[ωB97M-V/SMD//B3LYP-D4] second transition state in the aqueous cleavage of the Sn-N bond of Sn(OH)3-NHSn(OH)3 (a cluster model of the oxidised surface of a nitride of Sn) by HCl, 3 further explicit waters, etchant at 1 mol/L, its parts already together, a path on which the metal first binds the new group; at this point: Sn-N breaks: Wiberg bond order between the central Sn and the leaving N = 0.07, q_IAO(central Sn) = 1.84 e, intrinsic atomic orbital (IAO) charge of the departing nitrogen = -0.99 e
[ωB97M-V/SMD//B3LYP-D4] intermediate in the aqueous cleavage of the Sn-N bond of Sn(OH)3-NHSn(OH)3 (a cluster model of the oxidised surface of a nitride of Sn) by HCl, 3 further explicit waters, etchant at 1 mol/L, its parts already together, a path on which the metal first binds the new group; at this point: with the bond whole and a new group other than water on the metal: Wiberg bond order between the central Sn and the leaving N = 0.42, q_IAO(central Sn) = 1.81 e, intrinsic atomic orbital (IAO) charge of the departing nitrogen = -0.95 e, WBI of the newly formed Sn–Cl bond = 0.63
[ωB97M-V/SMD//B3LYP-D4] intermediate in the aqueous cleavage of the Sn-N bond of Sn(OH)3-NHSn(OH)3 (a cluster model of the oxidised surface of a nitride of Sn) by H3PO4, 3 further explicit waters, etchant at 1 mol/L, a path on which the metal first binds the new group; at this point: with the bond whole and a new group other than water on the metal: Wiberg bond order between the central Sn and the leaving N = 0.43, q_IAO(central Sn) = 1.93 e, intrinsic atomic orbital (IAO) charge of the departing nitrogen = -0.94 e